Calculated properties

With LDA, we obtain for the (010) surface of CGeSi2 [No. 12] (7.0-Å-thick slab) a N(E) within ~0.2 eV of EF of 0.140 states/eV per atom. With BLYP, we obtain for the neutral Sr vacancy in Mg2Sn4Sr [No. 2] (supercell size: 28 atoms) a N(E) within ~0.4 eV of EF of 0.365 states/eV per atom.